First-principles data

SCAN gives a free-standing 2D crystal of SnO (space group Pmn2<sub>1</sub>, orthorhombic) (2-layer stack) an electron band mass of 0.44 m_0.
HSE06@PBE gives Si-I(111) (H-capped slab of thickness 15.8 Å) a theoretical band gap E<sub>g</sub> of 1.50 eV. Experiment gives bulk Si (adamantine, Fd-3m) a band gap of 1.12 eV (300 K).
vdW-DF2 predicts that NaTl(110) (space group Pm-3m, cubic) (16.3 Å thick layer) (remark: doubtful: it includes the strain energy of another functional's geometry) has an E<sub>surf</sub> of 0.35 J/m^2.
r2SCAN predicts that a neutral N vacancy (site 3 of 4) in Ti8N5 (space group P-4m2) (26-atom cell) has a mean density of states in a window of roughly ±0.4 eV centred on E<sub>F</sub> of 0.595 states/eV per atom.
PBE predicts that neutral Vac<sub>As</sub> in Al<sub>2</sub>PAs (space group R3m, rhombohedral) (52-atom supercell under +1.2% (0001) biaxial strain ({111} of the parent cubic lattice), pure-element chemical potentials) (remark: doubtful: it includes the strain energy of another functional's geometry) has an energy of formation of 3.88 eV.
PBEsol predicts that Zr<sub>2</sub>Au (space group I4/mmm, tetragonal) has a heat of formation of -0.44 eV/atom.
r2SCAN+rVV10 gives an atomically thin sheet of Sb2SSeTe (space group R3m, no. 160) (layer count 1) (remark: doubtful) an IP of 5.65 eV.
LDA predicts that Sc<sub>3</sub>Ga<sub>2</sub>N<sub>5</sub> (space group C2/m, monoclinic) has a lattice parameter a of 9.612 angstrom, a lattice constant b of 4.400 angstrom, a unit-cell parameter c of 6.741 angstrom, a crystal density of 5.541 g/cm3, an average nearest-neighbor distance of 2.097 angstrom and an angle β between the conventional lattice vectors a and c of 133.6 deg.
PBEsol gives neutral Vac<sub>Hf</sub> (site 2 of 2) in Hf<sub>2</sub>ZrTiN<sub>4</sub> (space group P2/m, monoclinic) (32-site supercell) a mean density of states in a window of roughly ±0.4 eV centred on E<sub>F</sub> of 0.328 states/eV per atom.
PET-OMat-S (machine-learned potential) predicts that Sb<sub>Ge</sub> (3-fold site) in SnGe<sub>2</sub>SeTe<sub>2</sub> (space group P3m1, trigonal) (1-in-8 replacement) has a substitution energy E<sub>sub</sub> of 0.41 eV.
MACE-MPA-0+D3(BJ) (machine-learned potential) predicts that I substituting for Se (site 1 of 3) in Ga4TeSe3 (space group P3m1) (under +2.4% of biaxial strain in the (0001) plane, 1 in 12) has a substitution energy E<sub>sub</sub> of 0.22 eV.
PET-MAD-S 1.6 (machine-learned potential) gives neutral Pt<sub>Si</sub> (6-fold site) in Pt<sub>2</sub>Si<sub>3</sub> (space group P6<sub>3</sub>/mmc, hexagonal) (supercell of 30 atoms, under silicon-rich conditions) an energy of formation of 1.38 eV.
PBE+D3(BJ) predicts that a free-standing 2D crystal of BiSbSeTe<sub>2</sub> (space group C2/m, monoclinic) (2-layer stack) has an average nearest-neighbor distance of 3.000 angstrom, a z<sub>max</sub> − z<sub>min</sub> of the atomic positions of 17.11 angstrom and an avg. interlayer spacing of 9.912 angstrom.
PBE gives the (100) surface of PtPdSi2 (space group Pmn21) (3.6 Å film) an average nearest-neighbor distance of 2.436 angstrom, a slab thickness between the outermost nuclei of 2.560 angstrom and a shortest interatomic distance d<sub>min</sub> of 2.436 angstrom.
EAM (force field) predicts that the (001) surface of Pb (space group Fm-3m) (12.3 Å film) has an E<sub>surf</sub> of 0.61 J/m^2. In the lab, Pb (Fm-3m) shows a mean surface energy of 0.62 J/m² (high temperature, printed temperature unit doubtful).
PBE predicts that PtNiAl<sub>2</sub>(100) (space group Pmn2<sub>1</sub>, orthorhombic) (8.3 Å thick layer) has an electron work function of 4.74 eV.
PBEsol gives the (11-20) surface of In2PSb (space group P3m1) (4.4 Å film) an IP of 5.25 eV.
PET-OMat-S (machine-learned potential) gives wurtzite AlAs(10-10) (13.9 Å thick layer) an E<sub>surf</sub> of 0.63 J/m^2.
PBEsol predicts that CoNi<sub>3</sub>H<sub>4</sub> (space group Pm-3m, cubic) has a theoretical band gap E<sub>g</sub> of 0.00 eV.
PBE predicts that CaMg7Si4 (space group P-43m) has a V/N of 22.5 Å3/atom.
PBEsol gives Ga<sub>2</sub>AlP<sub>3</sub>(100) (space group Imm2, orthorhombic) (7.7 Å thick layer) an E<sub>surf</sub> of 0.91 J/m^2.
LDA predicts that Ge<sub>3</sub>Sb<sub>2</sub>S<sub>3</sub>Te<sub>3</sub> (space group Cm, monoclinic) (remark: doubtful) has a hole effective mass (harmonic mean over directions) of 0.162 m_0.
PBE predicts that Ti<sub>4</sub>GeSi<sub>7</sub> (space group C2, monoclinic) has a mean density of states in a window of roughly ±0.4 eV centred on E<sub>F</sub> of 0.364 states/eV per atom.
LDA gives Ni<sub>2</sub>GeSi(010) (space group Pmc2<sub>1</sub>, orthorhombic) (5.7 Å thick layer) an electron work function of 4.45 eV.
LDA predicts that Al substituting for Zn (site 1 of 3) in Hg2Zn3S2Te3 (space group Cm) (1 in 9) (remark: doubtful: it includes the strain energy of another functional's geometry) has a substitution energy E<sub>sub</sub> of 0.39 eV.
PBE predicts that the (100) surface of NbMoSi4 (space group Cmmm) (9.2 Å film) has a theoretical band gap E<sub>g</sub> of 0.00 eV.
PBE+D3(BJ) gives a free-standing 2D crystal of BiSbTe<sub>3</sub> (space group P2<sub>1</sub>/m, monoclinic) (2-layer stack) an IP of 4.79 eV.
r2SCAN predicts that zinc blende CdSe(110) (space group F-43m, cubic) (13.1 Å thick layer) has an electron affinity χ of 4.48 eV. In experiments on CdSe (wurtzite, P63mc), the electron affinity is 4.95 eV (300 K).
r2SCAN+SOC gives W<sub>Nb</sub> in NbMoN<sub>2</sub> (space group Pmm2, orthorhombic) (1-in-8 replacement) (remark: doubtful: it includes the strain energy of another functional's geometry) a substitution energy E<sub>sub</sub> of 2.33 eV.
PBEsol predicts that HfZrTi<sub>2</sub>Ge<sub>4</sub>Si<sub>4</sub> (space group C2, monoclinic) has a V/N of 15.8 Å3/atom.
SevenNet-0+D3(BJ) (machine-learned potential) predicts that SnO<sub>2</sub>(0001) (space group P3<sub>1</sub>21, trigonal) (6.3 Å thick layer) has an E<sub>surf</sub> of 1.14 J/m^2.
r2SCAN predicts that In<sub>6</sub>PN<sub>5</sub>(10-10) (space group P31m, trigonal) (16.4 Å thick layer) has an electron affinity χ of 4.61 eV.